Calculated properties

According to GGA-PBEsol, the calcium yttrium iron oxide CaYFe2O5 (#123) (using the BaYFe2O5 cell parameters) has a net spin moment of 0.77 μB per atom. According to GGA-PBEsol, Ti6Co5Ni intermetallic (#71) has a net spin moment of 0.21 μB per atom. According to EV93, RaCr2Bi2 intermetallic (#139) (+2% (110) biaxial strain, out-of-plane dimension fixed) has a net spin moment of 0.00 μB per atom. According to DFT-LDA, Cr2MoCu12 intermetallic (#87) has a net spin moment of 0.47 μB per atom. At the GGA-PBEsol level, Co7In intermetallic (#225) (under an applied pressure of 7.5 GPa) shows a net spin moment of 1.24 μB per atom. According to GGA-PBEsol, NiC2O4 (P21/c) has a net spin moment of 0.00 μB per atom. At the r²SCAN level, the niobium vanadium bromide NbVBr6 (#225) shows a net spin moment of 0.25 μB per atom. At the HSE level, inverse Heusler Mn2CuSi (remark: doubtful) shows a net spin moment of 0.14 μB per atom. At the GGA-PBEsol level, the cesium chromium sulfide CsCr5S8 (#12) (under an applied pressure of 0.5 GPa) shows a net spin moment of 1.07 μB per atom. At the HSE level, D019 Ni3In (under an applied pressure of 8 GPa) shows a net spin moment of 0.41 μB per atom. At the GGA-PBEsol level, MnNi5Zn6 intermetallic (#71) shows a net spin moment of 0.28 μB per atom. At the r²SCAN level, ScTiCoZn (P4mm) (on the lattice of ScZrCoZn) shows a net spin moment of 0.17 μB per atom.